## WSeTe (space group P$\bar{6}$m2), +1.5% biaxial strain parallel to (0001), zero out-of-plane strain
r²SCAN+D3(BJ) results
effective mass of electrons: 0.42 m_e